1. CH3OH* → CH3* + OH* on C6H6-precovered Mo(321) (1.2 C6H6/nm²), surface cell area 1.67 nm²: optB88-vdW//rev-vdW-DF2 (remark: the same calculation in rev-vdW-DF2 missed its lab check on clean surfaces' barriers; the clean surface's cell may differ in width) difference in gas-referenced transition-state energy between the covered and clean surfaces (covered − clean) 0.04 eV
2. reaction Ru(C6H6)(tmm)* → Ru(C6H6)* + tmm* on Ru(0001) precovered with 7.5 NH per nm², 1.59 nm² cell, tmm: trimethylenemethane: RPBE//rev-vdW-DF2 (remark: the layer has a lower arrangement that the search missed; the barrier may be too high, as the path starts above the reactants' lowest state; the clean surface's value is doubtful; it binds differently on the clean surface) difference in gas-referenced transition-state energy between the covered and clean surfaces (covered − clean) 0.98 eV
3. surface reaction H2O(ads) → OH(ads) + H(ads) on Cp-covered Ir(211) (1.6 Cp nm⁻²), surface cell area 1.82 nm²: r²SCAN+rVV10//rev-vdW-DF2 (remark: the same calculation in rev-vdW-DF2 missed its lab check on clean surfaces' barriers; the clean surface's cell may differ in width) difference in gas-referenced transition-state energy between the covered and clean surfaces (covered − clean) 0.02 eV